First-principles data

Ni6Cu2Ge7Si (space group Pm) was studied in r2SCAN+rVV10, where its formation energy from the elements equals -0.18 eV/atom. Within r2SCAN+rVV10, PdF4 (space group C2) is found to have a formation energy from the elements of -1.38 eV/atom. CdMgSi (space group P2₁/m) was studied in r2SCAN, where its formation energy from the elements equals -0.04 eV/atom. Within r2SCAN+rVV10, CuInAlTe4 (space group P4/nmm) is found to have a formation energy from the elements of -0.22 eV/atom. ZrInSbO₆ (space group P321) was studied in r2SCAN+rVV10, where its formation energy from the elements equals -2.43 eV/atom. Pt2Ga2Te5 (space group P-3m1) was studied in r2SCAN+rVV10, where its formation energy from the elements equals -0.42 eV/atom. VMnSb (space group P4/nmm) was studied in r2SCAN+rVV10, where its formation energy from the elements equals -0.19 eV/atom. Within r2SCAN+rVV10, ZrNi₂Te₃ (space group P2₁/m) is found to have a formation energy from the elements of -0.59 eV/atom. ScBiO₂ (space group P1̄) was studied in r2SCAN+rVV10, where its formation energy from the elements equals -2.63 eV/atom. ordered In₀.₂Al₀.₈N (space group P2₁) was studied in HSE06, where its formation energy from the elements equals -1.18 eV/atom. Within r2SCAN+U, V₂TiO₄ (space group Fmm2) is found to have a formation energy from the elements of -2.60 eV/atom. Sn₃InMgCs₃ (space group Pm) was studied in r2SCAN, where its formation energy from the elements equals -0.34 eV/atom. AuNiMn₂ (space group I4/mmm) was studied in r2SCAN, where its formation energy from the elements equals -0.22 eV/atom. Within r2SCAN, Sr₂TeO₅ (space group P2₁2₁2₁) is found to have a formation energy from the elements of -2.33 eV/atom. Within r2SCAN+U, CaZn3Fe8O16 (space group C2) is found to have a formation energy from the elements of -1.80 eV/atom. Within r2SCAN+rVV10, ZnTe is found to have a formation energy from the elements of -0.53 eV/atom. As measured, it has a formation enthalpy of -119.3 kJ/mol (298 K).